First-principles data

VReSe4 (Cm), at 4 GPa by r2SCAN+D3(BJ) => unit-cell parameter a 12.42 Å, lattice constant b 3.214 Å, unit-cell edge length c 5.766 Å, mass density 8.179 g/cm3, average distance from each atom to its closest neighbor 2.464 Å, distance from selenium to the closest atom in its first coordination shell 2.423 Å
Zr2Sn2FeCo (P42_12) by PBEsol => net magnetization 0.21 Bohr magnetons per atom